Pt8Zn2Al (C2/m) was studied in r²SCAN, where its field gradient Vzz (Zn) equals -2.39 ×10²¹ V/m², its field gradient's asymmetry (Zn) equals 0.34, its quadrupole coupling size (Zn) equals 7.04 MHz, its highest NQR line (Zn) equals 2.07 MHz, its field gradient Vzz (Al) equals -1.15 ×10²¹ V/m² and its field gradient's asymmetry (Al) equals 0.79.